DFT (PBE) predicts that rhombohedral antimony (+2% biaxial strain in the (0001) plane) has a minimum optical phonon frequency ω_min at the Γ point (imaginary modes negative) of 87.54 cm^-1.